First-principles data

With r2SCAN, we obtain for Ca3Ni2Zn4 (C2/m) a permittivity at 633 nm (ε1) of -9.1 and a permittivity at 633 nm (ε2) of 14.

Calculations on LaMg11Pt (C2/m) with r2SCAN yield a permittivity at 633 nm (ε1) of -17 and a permittivity at 633 nm (ε2) of 18.